First-principles data

Crystal	System	Functional	Remark	Result
reaction Cu(P(CH3)3)(acac)* → Cu(CH3C(O)CHC(CH2)O)(P(CH3)3)* + H* on Al-terminated θ-CuAl2(001) precovered with 5.5 CH3 per nm²	1.83 nm² cell, acac: acetylacetonate	RPBE//rev-vdW-DF2	the surface itself rearranges; the layer rearranges into a higher form than its reference, and a lower one may exist; it may split as it lands; the reactant is unbound in this method, so this means little	activation barrier from the adsorbed reactant 1.54 eV
HI* → H* + I* on PF3-precovered Mo(110) (3.6 PF3/nm²)	in-plane cell area 1.12 nm²	optB88-vdW//rev-vdW-DF2	the same calculation in rev-vdW-DF2 missed its lab check on clean surfaces' barriers; the saddle is mainly another motion than the bond's breaking	activation barrier from the adsorbed reactant 0.04 eV; reverse activation barrier from the separately adsorbed products 2.40 eV
decomposition of chemisorbed or physisorbed C2H4 to surface-bound CH2CH and H on Hf/N-terminated HfN(100)	-	r2SCAN+rVV10//rev-vdW-DF2	the same calculation in rev-vdW-DF2 missed its lab check	activation barrier from the adsorbed reactant 1.06 eV; energy of the transition state relative to the gas-phase reactant -0.40 eV
CoSi2(110) surface reaction SiH3N(C(CH3)(NCH(CH3)2))(CH(CH3)2) → iPr-amd + SiH3 (Co/Si termination, all species adsorbed)	iPr-amd: N,N'-diisopropylacetamidinate	rev-vdW-DF2	this method missed its lab check; a lower, chelated state may have been missed; the path may rise further; it probably has a faster way to split; only an estimate, as no saddle converged	activation barrier from the adsorbed reactant 0.01 eV